{"formula": "an O vacancy with added 2 H near the interface of amorphous Al2O3 on amorphous InGaZnO4", "case": "0.4 Å into the amorphous Al2O3 from interface 2", "xc": "TASK", "remark": "one site in one model; a metastable level in HSE06; the same calculation in HSE06 missed its lab check", "transition level above valence band of amorphous InGaZnO4 (+1/0) [eV]": 0.95}
{"formula": "O interstitial near the amorphous SiO₂/amorphous InGaZnO₄ interface", "case": "a-InGaZnO₄ side, 3.0 Å from interface 2, nearest neighbors 1 In and 1 O (q = +1), 3 In (q = -2)", "xc": "HSE", "remark": "one site in one model; the glass itself may hold the carrier; includes a wider rearrangement of the stack; not converged with the cell's size; its depth differs with its charge; this method missed its lab check", "transition level above valence band of amorphous InGaZnO4 (0/-2) [eV]": 2.33, "transition level below conduction band of amorphous InGaZnO4 (0/-2) [eV]": 0.30, "transition level above valence band of amorphous SiO2 (0/-2) [eV]": 3.49, "transition level below conduction band of amorphous SiO2 (0/-2) [eV]": 3.98}